{"compound": "VNbO4", "space_group": "P2/c", "method": "LDA", "remark": "doubtful: it includes the strain energy of another functional's geometry", "E_form [eV/atom]": -2.74}
{"compound": "tetragonal Cd3SnSe4", "space_group": "I-42m", "method": "HSE06", "E_form [eV/atom]": -0.58}
{"compound": "monoclinic LiBeN(001)", "space_group": "P21/c", "system": "4.7 Å thin film", "method": "N12", "IP [eV]": 4.68}
{"compound": "hexagonal Ta5Nb2N7", "space_group": "P-6m2", "method": "HSE06", "remark": "doubtful: it includes the strain energy of another functional's geometry", "E_form [eV/atom]": -1.34}
{"compound": "monoclinic Ta3MoAs3P(010)", "space_group": "Cm", "system": "5.0 Å thin film", "method": "HSE06", "DOS within ~0.2 eV of E_F [states/eV per atom]": 0.279}
{"compound": "rhombohedral Cs2ScTlI6", "space_group": "R-3", "system": "Br_I, 1/18 substitution", "method": "HSE06", "remark": "doubtful: it includes the strain energy of another functional's geometry", "substitutional energy [eV]": -0.62}
{"compound": "rhombohedral Ca2Rh3Pt", "space_group": "R-3m", "method": "HSE06", "DOS within ~0.4 eV of E_F [states/eV per atom]": 0.507}
{"compound": "monoclinic Rb2Cd2OSe2(010)", "space_group": "C2/m", "system": "8.5 Å thin film", "method": "HISS", "IP [eV]": 5.25}
{"compound": "FeCoPtNi", "space_group": "I-4m2", "system": "(100) surface, 3.7 Å film", "method": "r2SCAN", "computed energy gap [eV]": 0.00}
{"compound": "trigonal AlGeS3", "space_group": "P-31m", "method": "PET-MAD-S 1.6+D3(BJ) (machine-learned potential)", "E_form [eV/atom]": -0.84}
{"compound": "rhombohedral CsKO8Cl2", "space_group": "R-3m", "method": "HSE06", "computed energy gap [eV]": 7.87}
{"compound": "tetragonal Ru2CoCuAl4(110)", "space_group": "P4mm", "system": "6.3 Å thin film", "method": "HSE06", "remark": "doubtful", "electron work function [eV]": 4.77}
{"compound": "tetragonal Ti2Ru3IrAl2", "space_group": "P4/mmm", "system": "Mo_Ru (next to 4 Al and 4 Ti), 1/12 substitution", "method": "LDA", "remark": "doubtful: it includes the strain energy of another functional's geometry", "substitutional energy [eV]": 2.04}
{"compound": "tetragonal Ti10PtSb5", "space_group": "I422", "system": "neutral V_Ti (15-fold site), supercell of 32 atoms", "method": "HSE06", "DOS within ~0.4 eV of E_F [states/eV per atom]": 0.601}
{"compound": "SrIrCuZn", "space_group": "R3m", "system": "(11-20) surface, 4.3 Å film", "method": "r2SCAN+SOC", "DOS within ~0.2 eV of E_F [states/eV per atom]": 0.532}
{"compound": "Ba2YHfO6", "space_group": "Fm-3m", "system": "neutral Ba vacancy, 40-atom cell", "method": "r2SCAN", "DOS within ~0.4 eV of E_F [states/eV per atom]": 0.926}
{"compound": "tetragonal SrMgPdSi2", "space_group": "I-4m2", "system": "neutral Pd_Si, supercell size: 25 atoms, reference: pure elements", "method": "r2SCAN+rVV10", "energy of formation [eV]": 0.23}
{"compound": "tetragonal Ir2CuZn5", "space_group": "I4/mmm", "system": "In_Zn (next to 2 Cu, 4 Ir and 6 Zn), 1/20 substitution", "method": "r2SCAN+SOC", "DOS within ~0.4 eV of E_F [states/eV per atom]": 0.353}
{"compound": "monoclinic Y4AgSeS2", "space_group": "P2/m", "system": "neutral Se_Ag, supercell size: 32 atoms, reference: pure elements", "method": "r2SCAN+SOC", "remark": "doubtful: it includes the strain energy of another functional's geometry", "energy of formation [eV]": -4.02}
{"compound": "VMo4", "space_group": "C2/m", "system": "(010) surface, 6.6 Å film", "method": "r2SCAN+SOC", "remark": "doubtful: it includes the strain energy of another functional's geometry", "surface energy per unit area [J/m2]": 3.17}
{"compound": "rhombohedral Sc4RhAu2Ag", "space_group": "R-3m", "method": "HISS", "DOS within ~0.2 eV of E_F [states/eV per atom]": 0.448}
{"compound": "HfZr5N3", "space_group": "Cmmm", "system": "neutral Zr vacancy (site 4 of 4), 36-atom cell, from the pure elements", "method": "r2SCAN", "energy of formation [eV]": 4.07}
{"compound": "L12 AuCu3", "space_group": "Pm-3m", "system": "Ni_Au, 1/8 substitution", "method": "r2SCAN", "a-axis lattice constant [angstrom]": 3.713, "mean distance between the dopant and its 12 nearest neighbours [angstrom]": 2.554, "ΔV/V (per-atom volumes) [%]": -1.855}
{"compound": "Sc8Te", "space_group": "P-62m", "system": "neutral B interstitial, 27-atom cell, Sc-rich", "method": "PET-OMAD-S (machine-learned potential)", "energy of formation [eV]": 0.01}